DFT results

[LDA] CuGa2PS2 (I-4m2, #119), uniaxial strain ε = +4.5% along [001]: reciprocal of the direction-averaged inverse hole effective mass = 0.227 m_e, strain energy Es = 9.706 meV per atom, σ (uniaxial, tension positive) = 3.845 GPa
[PBEsol] Be2Zn2STe3 (R3m, #160): reciprocal of the direction-averaged inverse hole effective mass = 0.289 m_e, VRH shear modulus G = 33.30 GPa, Hill-averaged Young's modulus = 84.32 GPa, second-order elastic constant C11 = 108.6 GPa, second-order elastic constant C12 = 35.77 GPa
[LDA] NaCuCdS2 (P3m1, #156), at a pressure of 6 GPa (remark: doubtful: the gap is so narrow that the bands may be inverted): reciprocal of the direction-averaged inverse hole effective mass = 0.232 m_e
[r2SCAN] Mg2TiSiN4 (Pmc2_1, #26) (remark: doubtful): reciprocal of the direction-averaged inverse hole effective mass = 1.876 m_e
[r2SCAN+rVV10] GeBi2Te4 (R-3m, #166), -1% biaxial strain parallel to (10-10): reciprocal of the direction-averaged inverse hole effective mass = 0.124 m_e, strain energy Es = 1.330 meV per atom, mean in-plane stress σ∥ (positive = tensile) = -0.658 GPa
[PBEsol] SrPbSn2O6 (I-42m, #121), +1.5% biaxial strain parallel to (100): reciprocal of the direction-averaged inverse hole effective mass = 1.247 m_e, median photon energy of the optical transitions = 6.453 eV, strain energy Es = 4.698 meV per atom, mean in-plane stress σ∥ (positive = tensile) = 3.892 GPa
[rVV10] C4H8N2O2Se (P-1, #2), +1% biaxial strain parallel to (010) (remark: doubtful): reciprocal of the direction-averaged inverse hole effective mass = 3.798 m_e
[HSE06] RbK2Cu3P2 (R-3m, #166), uniaxial strain ε = +1.5% along [11-20] (remark: doubtful): reciprocal of the direction-averaged inverse hole effective mass = 0.879 m_e
[MN15-L] In3GaTa4O16 (C2, #5): reciprocal of the direction-averaged inverse hole effective mass = 2.088 m_e
[TM] wolframite-type magnesium wolframate (P2/c, #13), uniaxial strain ε = -0.5% along [010] (remark: doubtful): reciprocal of the direction-averaged inverse hole effective mass = 3.559 m_e
[r2SCAN+D3(BJ)] silicon(IV) selenide (SiSe2) (P-3m1, #164), +2.25% biaxial strain parallel to (0001): reciprocal of the direction-averaged inverse hole effective mass = 0.881 m_e, strain energy Es = 13.12 meV per atom, mean in-plane stress σ∥ (positive = tensile) = 4.162 GPa
[WC] Li2PbGeS3Se (Cmc2_1, #36), Cm ordered phase, 39% dissimilar pairs: reciprocal of the direction-averaged inverse hole effective mass = 0.640 m_e
[rMS-RPBEl] C10H6B2F4N4 (C2/m), at 6 GPa: reciprocal of the direction-averaged inverse hole effective mass = 4.383 m_e
[optB88-vdW] C2H3AgClN (P21/m), at 0.5 GPa: reciprocal of the direction-averaged inverse hole effective mass = 2.085 m_e
[PBEsol] InGa6P7 (I-4m2, #119), +1% biaxial strain parallel to (110): reciprocal of the direction-averaged inverse hole effective mass = 0.206 m_e, strain energy Es = 1.547 meV per atom, mean in-plane stress σ∥ (positive = tensile) = 1.276 GPa
[r2SCAN] chalcopyrite silver gallium ditelluride, uniaxial strain ε = -0.5% along [110]: reciprocal of the direction-averaged inverse hole effective mass = 0.166 m_e, strain energy Es = 0.131 meV per atom, σ (uniaxial, tension positive) = -0.252 GPa
[LDA] Ba2Zn2PSbO (Cm, #8), in the Ba2Zn2PAsO lattice (remark: doubtful: the gap is so narrow that the bands may be inverted): reciprocal of the direction-averaged inverse hole effective mass = 0.204 m_e
[LDA] LiNbO3-type magnesium titanium trioxide (R3c, #161), uniaxial strain ε = +0.75% along [1-100]: reciprocal of the direction-averaged inverse hole effective mass = 1.836 m_e
[r2SCAN-L] Ge3SnSeTe3 (R3m, #160): reciprocal of the direction-averaged inverse hole effective mass = 0.218 m_e
[r2SCAN] Cd3Mg3S2Se4 (P3m1, #156): reciprocal of the direction-averaged inverse hole effective mass = 0.522 m_e
[mBEEF] Mg2TaN3 (C2/c, #15), uniaxial strain ε = +1.5% along [010]: reciprocal of the direction-averaged inverse hole effective mass = 0.609 m_e, strain energy Es = 0.986 meV per atom, σ (uniaxial, tension positive) = 1.995 GPa
[PBEsol] Mg3PbSe2Te2 (Fmm2, #42): reciprocal of the direction-averaged inverse hole effective mass = 0.783 m_e
[BLYP+D3] C4H5N3O2 (P1, #1): reciprocal of the direction-averaged inverse hole effective mass = 1.787 m_e
[r2SCAN] YS2 (C2/m): reciprocal of the direction-averaged inverse hole effective mass = 0.946 m_e, VRH shear modulus G = 32.95 GPa, Hill-averaged Young's modulus = 86.37 GPa, νH = 0.311, longitudinal wave speed cL in a polycrystal = 5.704 km s⁻¹